{"formula": "Ba2 Mg1 O6 Sb1", "sg": "Fm-3m", "case": "P replacing Sb (P_{Sb}), substituted fraction x = 1/4", "xc": "SCAN+rVV10", "remark": "doubtful: the average over energy may be far from the value at the Fermi level itself, and can even change the other way", "density of states within about 0.4 eV of the Fermi level [states/eV per atom]": 0.543}
{"formula": "Rh2 W1", "sg": "Pnma", "xc": "PET-OMAD-S (machine-learned potential)", "remark": "without LO-TO splitting", "highest zone-center phonon frequency [cm-1]": 248}
{"formula": "α-Ta₂C", "sg": "P-3m1", "case": "Rh replacing Ta (Rh_{Ta}), substituted fraction x = 1/18", "xc": "HSE06", "density of states within about 0.4 eV of the Fermi level [states/eV per atom]": 0.238}
{"formula": "Ge6 Ru7 Zr4", "sg": "Im-3m", "case": "neutral Zr vacancy defect (Vac_{Zr}), cell size N_atoms = 34", "xc": "HSEsol", "density of states within about 0.4 eV of the Fermi level [states/eV per atom]": 0.442}
{"formula": "S2 Se1 Y4", "sg": "R-3m", "xc": "r2SCAN+SOC", "density of states within about 0.4 eV of the Fermi level [states/eV per atom]": 0.534}
{"formula": "Hg4 S3 Se1", "sg": "Pm", "xc": "HISS", "computed band gap [eV]": 0.68}
{"formula": "Al1 As1 Ga4 Sb4(010) surface", "sg": "Cm", "case": "slab thickness = 6.4 Å", "xc": "HSE06", "mean distance to the nearest neighbour [Å]": 2.571, "distance between the film's outermost nuclei [Å]": 4.865, "shortest distance between two atoms [Å]": 2.432}
{"formula": "FrPbBi", "sg": "Imm2", "case": "(010) surface, 10.8 Å film", "xc": "HSE06", "surface energy [J/m2]": 0.14}